Pt2MnSi (space group #62), (1 1 0) surface
functional: DFT (r2SCAN)
surface energy γ: 1.44 J/m^2

InO (space group Pbca), (011) surface
functional: DFT (r2SCAN)
remark: perhaps lowered by a distortion
surface energy γ: 0.95 J/m^2

Fe3Ni12Ge (space group #123), (1 1 2) surface
functional: DFT (r2SCAN)
surface energy γ: 2.36 J/m^2

Hf4NbN5 (space group #187), (10-12) surface
functional: DFT (r2SCAN)
surface energy γ: 1.92 J/m^2

BaCu4As2 (space group #166), (10-14) surface
functional: DFT (PBEsol)
surface energy γ: 0.78 J/m^2

MnFe5Al6 (space group Cmmm), (001) surface
functional: DFT (r2SCAN)
surface energy γ: 2.40 J/m^2

CsNdCuTe3 (space group #63), (1 0 0) surface
functional: DFT (r2SCAN)
surface energy γ: 0.23 J/m^2

Mn2Ru3Al6 (space group #139), (0 0 1) surface
functional: DFT (r2SCAN)
surface energy γ: 1.36 J/m^2

RbSbF5 (space group #1), (1 -1 1) surface
functional: r2SCAN+rVV10
surface energy γ: 0.24 J/m^2

MgAlSi (space group #62), (0 0 1) surface
functional: DFT (r2SCAN)
surface energy γ: 0.72 J/m^2

NbBe4 (space group #139), (0 0 1) surface
functional: DFT (r2SCAN)
surface energy γ: 2.78 J/m^2

MnFe2Ga3 (space group #65), (0 1 0) surface
functional: DFT (r2SCAN)
surface energy γ: 1.45 J/m^2

LiPN2 (space group I-42d), (110) surface
functional: r2SCAN+rVV10
surface energy γ: 2.27 J/m^2

LuAu2 (space group #139), (1 1 2) surface
functional: DFT (r2SCAN)
surface energy γ: 1.32 J/m^2

Magnéli phase V5O9, (1 0 -1) surface
functional: r2SCAN+U+rVV10
surface energy γ: 1.24 J/m^2

CdAu4Ge2S7 (space group Cc), (001) surface
functional: DFT (r2SCAN)
surface energy γ: 0.20 J/m^2

YMg2Au3 (space group #164), (10-14) surface
functional: DFT (r2SCAN)
surface energy γ: 0.96 J/m^2

YRh2Si (space group P63/mmc), (10-10) surface
functional: r2SCAN+rVV10
surface energy γ: 2.20 J/m^2

HfZnAl (space group Cmmm), (311) surface
functional: DFT (r2SCAN)
surface energy γ: 1.74 J/m^2

BiO(NO3) (space group #39), (1 0 0) surface
functional: DFT (r2SCAN)
surface energy γ: 0.04 J/m^2

CuMgInTe3 (space group #8), (5 1 -2) surface
functional: r2SCAN+rVV10
surface energy γ: 0.47 J/m^2

Zn3Al2SeS5 (space group #146), (10-11) surface
functional: DFT (r2SCAN)
surface energy γ: 0.68 J/m^2

Li2PdGa (space group #216), (1 0 0) surface
functional: DFT (r2SCAN)
surface energy γ: 1.03 J/m^2

K4Au7Ge2 (space group #166), (01-12) surface
functional: DFT (r2SCAN)
surface energy γ: 0.49 J/m^2

Ca2OsSi2 (space group #12), (2 0 -1) surface
functional: DFT (r2SCAN)
surface energy γ: 0.64 J/m^2

Sc2PdGe (space group #225), (2 1 1) surface
functional: DFT (r2SCAN)
surface energy γ: 1.27 J/m^2

TiNb2C2 (space group #166), (0001) surface
functional: DFT (r2SCAN)
surface energy γ: 2.68 J/m^2

BaAuSn3 (space group #107), (1 1 2) surface
functional: DFT (LDA)
surface energy γ: 0.61 J/m^2

Nb4Ru (space group #166), (11-20) surface
functional: DFT (r2SCAN)
surface energy γ: 2.48 J/m^2

AgHf14ZrO32 (space group #1), (0 1 0) surface
functional: DFT (r2SCAN)
surface energy γ: 1.47 J/m^2

aluminate sodalite Sr4Al6O12S, (1 1 0) surface
functional: DFT (r2SCAN)
remark: may be polar
surface energy γ: 1.35 J/m^2

ZrSn15O32 (space group #69), (0 0 1) surface
functional: DFT (r2SCAN)
surface energy γ: 1.39 J/m^2